At the HSE12s level, the (100) surface of RbAuS2 in P4/mbm, no. 127 (15.3 Å thick film) shows a calculated energy gap of 1.94 eV.

At the PBEsol level, Ta4Rh5In in P4/mmm, no. 123 shows a N(E) within ~0.2 eV of E_F of 0.709 states/eV per atom.

According to MEAM (force field), the (001) surface of CoNi2 in Immm, no. 71 (11.0 Å thick film) has a surface formation energy of 2.02 J/m2.

At the r2SCAN level, a neutral O vacancy in SrLa2RuO6 in R-3 (30-atom cell) shows a calculated E_LUMO − E_HOMO of 0.628 eV.